According to r2SCAN+rVV10 with HSE06 band edges, P4mm BaTiO3(110) on P21/c La2Si2O7(011) has a valence band offset (BaTiO3 relative to La2Si2O7) of -0.152 eV and a conduction band offset (BaTiO3 relative to La2Si2O7) of -3.82 eV. According to r2SCAN+rVV10 with HSE06 band edges, SrSnO3(010) on top of cubic CsPbBr3(100) has a valence band offset (SrSnO3 relative to CsPbBr3) of -3.00 eV and a conduction band offset (SrSnO3 relative to CsPbBr3) of -0.453 eV. At the r2SCAN+rVV10 with HSE06 band edges level, MgWO4(010) on top of Mg4Ta2O9(0001) shows a valence band offset (MgWO4 relative to Mg4Ta2O9) of -0.490 eV and a conduction band offset (MgWO4 relative to Mg4Ta2O9) of -1.56 eV. According to r2SCAN+rVV10 with HSE06 band edges, Pca21 HfO2(110) on F-43m CdS(110) has a valence band offset (HfO2 relative to CdS) of -1.39 eV and a conduction band offset (HfO2 relative to CdS) of 2.54 eV. At the r2SCAN+rVV10 with HSE06 band edges level, NaBr(100) on top of Rb2HgO2(001) shows a valence band offset (NaBr relative to Rb2HgO2) of -2.05 eV and a conduction band offset (NaBr relative to Rb2HgO2) of -0.104 eV. At the r2SCAN+rVV10 with HSE06 band edges level, Fm-3m NaI(110) on Pnnm RuSb2(101), fit 3 shows a valence band offset (NaI relative to RuSb2) of -2.30 eV and a conduction band offset (NaI relative to RuSb2) of 1.64 eV. At the r2SCAN+rVV10 with HSE06 band edges level, MgCl2(0001) on top of Zr3N4(100) shows a valence band offset (MgCl2 relative to Zr3N4) of -4.26 eV and a conduction band offset (MgCl2 relative to Zr3N4) of 0.786 eV. At the r2SCAN+rVV10 with HSE06 band edges level, NaI(100) on top of InSb(100), lattice match 2 shows a valence band offset (NaI relative to InSb) of -2.44 eV and a conduction band offset (NaI relative to InSb) of 1.81 eV. At the r2SCAN+rVV10 with HSE06 band edges level, SrTiO3(110) on top of SiC(110) [F-43m] shows a valence band offset (SrTiO3 relative to SiC) of -2.21 eV and a conduction band offset (SrTiO3 relative to SiC) of -1.10 eV. According to r2SCAN+rVV10 with HSE06 band edges, MgAl2O4(110) on top of AlInAs2(112) [zincblende (110)] has a valence band offset (MgAl2O4 relative to AlInAs2) of -3.82 eV and a conduction band offset (MgAl2O4 relative to AlInAs2) of 2.05 eV. At the r2SCAN+rVV10 with HSE06 band edges level, SrHfO3(010) on top of SrTiO3(100) shows a valence band offset (SrHfO3 relative to SrTiO3) of -0.417 eV and a conduction band offset (SrHfO3 relative to SrTiO3) of 1.99 eV. According to r2SCAN+rVV10 with HSE06 band edges, cubic ZnS(110) on top of Ge2ON2(110), lattice match 2 has a valence band offset (ZnS relative to Ge2ON2) of 0.382 eV and a conduction band offset (ZnS relative to Ge2ON2) of -0.672 eV. At the r2SCAN+rVV10 with HSE06 band edges level, Li2S(110) on top of tetragonal PbTiO3(100) shows a valence band offset (Li2S relative to PbTiO3) of 0.612 eV and a conduction band offset (Li2S relative to PbTiO3) of 2.08 eV. According to r2SCAN+rVV10 with HSE06 band edges, I4/mmm Sr3Ti2O7(001) on I4/mmm Cs2HgO2(001) has a valence band offset (Sr3Ti2O7 relative to Cs2HgO2) of -0.292 eV and a conduction band offset (Sr3Ti2O7 relative to Cs2HgO2) of -0.247 eV. According to r2SCAN+rVV10 with HSE06 band edges, KF(100) on top of CsS(101), lattice match 3 has a valence band offset (KF relative to CsS) of -4.06 eV and a conduction band offset (KF relative to CsS) of 1.63 eV. At the r2SCAN+rVV10 with HSE06 band edges level, Bi2O3(010) on top of Nb2O5(100), lattice match 2 shows a valence band offset (Bi2O3 relative to Nb2O5) of 0.959 eV and a conduction band offset (Bi2O3 relative to Nb2O5) of -0.0880 eV. At the r2SCAN+rVV10 with HSE06 band edges level, BaTiSi3O9(0001) on top of hexagonal GaN(0001)A shows a valence band offset (BaTiSi3O9 relative to GaN) of -1.69 eV and a conduction band offset (BaTiSi3O9 relative to GaN) of 0.174 eV. At the r2SCAN+rVV10 with HSE06 band edges level, NaBr(100) on top of SrH2(011) shows a valence band offset (NaBr relative to SrH2) of -1.14 eV and a conduction band offset (NaBr relative to SrH2) of -0.0157 eV. According to r2SCAN+rVV10 with HSE06 band edges, CdO(100) on top of monoclinic ZrO2(11-1) has a valence band offset (CdO relative to ZrO2) of 0.440 eV and a conduction band offset (CdO relative to ZrO2) of -3.88 eV. According to r2SCAN+rVV10 with HSE06 band edges, KBr(110) on top of Ag3PS4(100), lattice match 3 has a valence band offset (KBr relative to Ag3PS4) of -1.84 eV and a conduction band offset (KBr relative to Ag3PS4) of 1.38 eV. At the r2SCAN+rVV10 with HSE06 band edges level, P63mc ZnS(10-10) [4H polytype] on Pnma CuSbS2(001) shows a valence band offset (ZnS relative to CuSbS2) of -0.490 eV and a conduction band offset (ZnS relative to CuSbS2) of 1.31 eV. At the r2SCAN+rVV10 with HSE06 band edges level, C2/m ZnV2O6(001) on I4/mcm TlInSe2(110) shows a valence band offset (ZnV2O6 relative to TlInSe2) of -2.50 eV and a conduction band offset (ZnV2O6 relative to TlInSe2) of 0.133 eV. According to r2SCAN+rVV10 with HSE06 band edges, MgF2(110) on top of YCuS2(100), lattice match 2 has a valence band offset (MgF2 relative to YCuS2) of -5.38 eV and a conduction band offset (MgF2 relative to YCuS2) of 1.60 eV. According to r2SCAN+rVV10 with HSE06 band edges, SrSnO3(010) on top of tetragonal BaTiO3(100) has a valence band offset (SrSnO3 relative to BaTiO3) of -0.487 eV and a conduction band offset (SrSnO3 relative to BaTiO3) of -0.198 eV.